Computed values

Cd2UOsO8 (Cmmm, #65)
functional: r²SCAN
Cd 4d orbital occupancy per atom: 9.9
band center ε_4d − E_VBM of occupied Cd states: -7.80 eV
U 6d orbital occupancy per atom: 1.6
band center ε_6d − E_VBM of occupied U states: -4.87 eV
U 5f orbital occupancy per atom: 2.5
band center ε_5f − E_VBM of occupied U states: -3.21 eV